First-principles data

Si (Fd-3m), interstitial Co at the Lomer edge dislocation, Burgers vector 1/2⟨110⟩, line along ⟨110⟩, glide plane (001), core structure: 5/7 ring, one defect per 15.4 Å of line
functional: dielectric-dependent r2SCAN hybrid on r2SCAN geometries
remark: the same calculation in r2SCAN missed its lab check; the crystal between the cell's cores is strongly sheared
defect–dislocation binding energy for q = +1, positive for attraction: 0.25 eV